Simulation summary

Within hybrid DFT (HSE06), Ir_Ga in 3C-GaP (spin-polarized, total moment 0 μB at charge state 0 and 1 μB at charge state -1, not the lowest-energy structure but a metastable one at charge state -1) (remark: the spin is unsure; such values missed their lab check) is found to have an emission bandwidth at 0 K for electron capture by a center of charge 0 of 0.14 eV and an emission FWHM at 0 K for hole capture in charge state -1 of 0.15 eV.
Within ωB97M(2) with measured sublimation enthalpies, the reaction Ni(Me-amd)2(g) + BH3(g) → Ni(s) + BH2N(C(CH3)(NCH3))(CH3)(g) + HMe-amd(g) (HMe-amd: N,N'-dimethylacetamidine, Me-amd: N,N'-dimethylacetamidinate) (remark: the same calculation in ωB97M-V missed its lab check) is found to have an enthalpy of reaction at 298 K of -1.89 eV.
wurtzite ZnO alloyed with Ca at 25% of the cation sites ((0001) thin film, in-plane biaxial strain +2%, one Zn36Ca12O48 quasirandom supercell, homogeneous ferroelectric switching along the path through the planar h-BN-like configuration) was studied in DFT (LDA) (remark: not checked against measurements), where its energy barrier to polarisation reversal, ΔEb equals 100.9 meV per formula unit, its ΔE(reversed − initial), same dopant site occupancy equals 3.9 meV per formula unit and its ferroelectric polarization Ps along c, half of the total reversal 2P_s equals 62.0 μC/cm2.
Within hybrid DFT (HSE06), interstitial Mn in 3R-MoS2 (space group R3m) (remark: a lower state may be missing; a less sure level; may be too deep; less sure for a partly filled d or f shell; this method missed its lab check) is found to have a (2+/1+) CTL above the VBM of 0.95 eV, a (2+/1+) CTL below the CBM of 0.35 eV, a (1+/0) CTL above the VBM of 1.22 eV and a (1+/0) CTL below the CBM of 0.08 eV.
the gas-phase ligand exchange W(CH3)6 + Zn(C2H5)2 → W(C2H5)(CH3)5 + Zn(C2H5)(CH3) was studied in transition-state theory with Eckart tunneling on r2SCAN-D4//ωB97X-D3(BJ) (remark: not checked against measurements; overstated, as the saddle lies below the reactants), where its log10(k∞/cm³ molecule⁻¹ s⁻¹) at 100 °C equals -19.2, its log10(k∞/cm³ molecule⁻¹ s⁻¹) at 200 °C equals -18.8, its log10(k∞/cm³ molecule⁻¹ s⁻¹) at 300 °C equals -18.5 and its log10(k∞/cm³ molecule⁻¹ s⁻¹) at 400 °C equals -18.3.
tetragonal P42/nmc Hf0.5Zr0.5O2 co-doped with Al on 3.12% of cation sites and H on 1.56% of anion sites (fully relaxed Zr16Hf15AlO63H supercell, one special quasi-random structure) was studied in hybrid DFT (HSE06) (remark: not checked against measurements; the tetragonal cell is distorted, and is tetragonal only on average; the cell is held, and may deform if free), where its direction-averaged optical permittivity equals 4.52.
Within DFT-PBEsol, the band of the antisymmetric deformation of CH3 bonded to Si (mixed with the umbrella of CH3 bonded to N; 7 modes per cell) at the reacting site before the step SiMe3* → SiMe2* + Me* (earlier: SiMe3(NMe2) dissociates at its bond to NMe2) on bare aluminum (111) substrate (slab model with a cell area of 1.1 nm²) (remark: such values missed their lab check in r2SCAN+rVV10) is found to have an intensity-weighted band center in the harmonic approximation of 1372 cm^-1.
As_O in polar orthorhombic HfO2 (space group Pca21, No. 29) (4a site, nearest neighbours 3 Hf + 1 O, d_avg = 2.21 Å) was studied in DFT (r2SCAN), where its closest arsenic–oxygen distance, charge state +7 equals 1.81 angstrom and its off-centre displacement of the As atom at charge +7 equals 1.76 angstrom.
Within r2SCAN+rVV10, the reaction Zn-O + NH3 → Zn-NH2 + H-O of one molecule with one Zn-O bond in ZnSnO3 in non-crystalline form (at one 2.1 Å bond picked as typical, with the attacked Zn bonded to 6 O, and the leaving O to 3 Zn and 1 Sn at angles of 89°, 107° and 148° to the bond, before the molecule comes) (remark: a learned potential made the glass) is found to have a Bader atomic charge Q of the attacked zinc centre of 1.35 e and a net atomic charge of the leaving O from Bader analysis of -1.26 e.
C_O in monoclinic ZrO2 (space group P21/c, No. 14) (4-coordinate O site, mean O–Zr bond length 2.21 Å, spin-only moments 0 μB (charge 0) and 1 μB (charge -1), charge 0 in a higher-lying local minimum) was studied in DFT (r2SCAN) (remark: one charge is never the lowest (negative U); a lower electronic state was found; one vibration describes it poorly; such values missed their lab check), where its electron–phonon coupling strength (Huang–Rhys factor) in charge state 0, from the geometry of charge state -1 equals 26, its energy of the effective phonon mode at charge 0, 1D configuration coordinate for the 0/-1 transition equals 43 meV and its energy of the effective phonon mode at charge -1, 1D configuration coordinate for the 0/-1 transition equals 38 meV.
The band of the O-C stretch of CH3 bonded to O (the 3rd highest in wavenumber of 3 such; one mode per cell) at the reacting site after the step O-H* + Hf(OMe)4 → O-Hf(OMe)3* + MeOH on (101) surface of α-cristobalite SiO2 with 4.9 Q³ silanols/nm² (slab model with a cell area of 1.6 nm²) was studied in rev-vdW-DF2 (remark: not checked against measurements; the product may have lower forms), where its infrared intensity I⊥ (per cell, field perpendicular to the surface plane) equals 6.8 km/mol.
Within rev-vdW-DF2, Al(CH3)3F* on Pt(111) (remark: a bond is so stretched that an adsorbate may be little more than its pieces) is found to have an adsorbate net charge from Bader charge analysis of 1.22 e, an adsorbate-induced work function change, one adsorbate per 1.29 nm² of -0.54 eV and a highest harmonic wavenumber of the adsorbate of 3028 cm^-1.
Ca-doped InAs (F-43m, 6.25% of In sites substituted, 1.1×10²¹ cm⁻³) (ordered doping with neutral centers, lattice parameters constrained to undoped r2SCAN+rVV10 values, excluding spin-orbit coupling) was studied in HSE06 on r2SCAN geometries (remark: not checked against measurements), where its Fermi level penetration into the valence band (rigid bands of the pure host, same hole density) equals 0.295 eV and its DOS at the Fermi level in the rigid-band approximation (undoped host, same hole density) equals 6e+21 per eV per cm³.
Ta(CH3)3Cl2 on the Si-terminated (10-12) surface of TaSi2 precovered with 17.7 Ta/nm² (periodic surface cell of 1.53 square nanometres) was studied in r2SCAN+rVV10//rev-vdW-DF2 (remark: the same calculation in rev-vdW-DF2 missed its lab check on clean surfaces; the surface itself rearranges; it may split as it lands; the layer has a lower arrangement that the search missed), where its adsorption energy E_ads (negative = bound) equals -5.79 eV and its shift in adsorption energy vs. the clean surface (positive if weaker) equals -4.53 eV.
The reaction Si-CH3 + CH3OH → Si-OCH3 + CH4 of one molecule with one Si-CH3 bond in OSG network (SiCOH) of composition Si22C22O33H66 with as many CH3 groups as silicon atoms (attack on Si bonded to 3 O and 1 C, cleaving one 1.84 Å bond to C that carries 3 H and 1 Si, at 111°, 111° and 112° to that bond, site chosen for low TS energy) was studied in r2SCAN+rVV10 (remark: the glass is a bond-switching model), where its change in zero-point energy on forming the prereaction complex from the gas-phase molecule and the empty glass equals 0.04 eV, its zero-point vibrational energy (ZPVE) correction to the saddle-point energy relative to the free molecule and the gas-free glass equals -0.08 eV and its zero-point vibrational energy correction to ΔE_rxn (from the separated molecule and glass, by-product taken out to the gas phase) equals -0.01 eV.
Within PBEsol on HSE06 geometries, Pd_C in cubic diamond (C) (charge state +1, total spin 1/2, approximate point group C3v) is found to have a total spin population on the C atoms of 0.80 electrons and a total spin population on the Pd atoms of 0.20 electrons.
Within DFT (r2SCAN), a Zn atom (bonded to 4 O; to 5 O without the defect; 2.87 Å from the defect) at interstitial H (charge +1; as a hydroxyl; nearest metals Ga at 2.4 Å, Zn at 2.6 Å, Ga at 2.7 Å, Zn at 2.9 Å and Ga at 3.1 Å) in amorphous ternary oxide containing gallium and zinc in a mole ratio of 1 to 1 (remark: not checked against measurements; a learned potential made the glass; without the cell's charged background, about 0.2 eV higher per unit of positive charge; with the core hole its sign may differ) is found to have an initial-state Zn 1s core-level binding energy shift relative to the Zn average in the defect-free film of -0.01 eV and a defect-induced initial-state shift in the Zn 1s binding energy of the same atom of 0.06 eV.
Within binary-encounter-Bethe (BEB) theory on G0W0 levels//ωB97X-D3(BJ), gaseous Co(allyl)(CO)2 (name: (allyl)dicarbonylcobalt) (remark: not checked against measurements) is found to have a total cross section for ionization by electron impact at 8 eV of 0.102 Å², a total cross section for ionization by electron impact at 10 eV of 0.641 Å², a total cross section for ionization by electron impact at 12 eV of 1.37 Å², a total cross section for ionization by electron impact at 15 eV of 2.70 Å², a total cross section for ionization by electron impact at 20 eV of 6.08 Å² and a total cross section for ionization by electron impact at 30 eV of 11.6 Å².
Within r2SCAN+rVV10, B2H6 on the (111) face of fluorinated bixbyite In2O3 with 3.4 bridging F/nm² (molecular adsorption, coverage 0.56 nm⁻²) (remark: not checked against measurements; at best metastable, as a reacted form is lower in r2SCAN+rVV10) is found to have an adsorption energy (negative if bound) of -0.57 eV.
Within LAK on r2SCAN geometries, an In atom (bonded to 4 O; to 6 O without the defect; 2.55 Å from the defect) at an O vacancy with one H 4.1 Å away (charge -1; as H on metal; the missing O was bonded to 3 In and 1 Ga; the metals nearest to the vacant site are In at 1.6 Å, In at 1.7 Å, In at 2.5 Å, In at 3.3 Å and In at 3.4 Å) in amorphous phase of In-Ga-Zn-O with 4:1:1 cation stoichiometry (remark: such values missed their lab check, which had only other elements; a learned potential made the glass; it may ionize in a larger cell; metals trap two of the electrons, and in HSE06 such forms are almost never as stable as charge +1) is found to have a ¹¹⁵In C_Q of 221 MHz.
an extra H atom in amorphous Ta4N (mean over cells, most stable site half filled in equilibrium with ideal H2 gas) was studied in DFT (r2SCAN) (remark: not checked against measurements; a learned potential made the glass), where its common logarithm of the gas pressure p (bar) at 25 °C equals -11.5, its common logarithm of the gas pressure p (bar) at 100 °C equals -7.8 and its common logarithm of the gas pressure p (bar) at 400 °C equals -1.2.
the Si–Cl bond-breaking reaction in water between HF and the Si(SiH3)3–Cl cluster model of halogen-etched Si (1 M etchant, 3 more waters treated explicitly, associative channel) was studied in DLPNO-CCSD(T)/CBS//B3LYP-D4 plus ωB97M-V/SMD solvation (remark: this method missed its lab check; no saddle was found, so a constrained structure stands in for it), where its Gibbs energy of the Si–Cl cleavage transition state (TS2) at 25 °C measured from the reactants at infinite separation equals 24.6 kJ/mol.
an extra W atom in amorphous SiO2 of ordinary density, built by bond switching (charge +1, mean over cells' lowest sites) was studied in DFT (r2SCAN) (remark: the glass is a bond-switching model), where its Bader charge on the W atom equals 1.39 e and its total spin magnetic moment equals 2 Bohr magnetons.
Within hybrid DFT (HSE06), chlorine interstitial (Cl_i) in amorphous Ga-Zn oxide with Ga:Zn = 1:5 (Fermi energy at EC, chemical potential set by ½Cl2) (remark: a learned potential made the glass; not checked against measurements) is found to have a formation energy spread (1σ) over sites at charge -1 of 0.38 eV.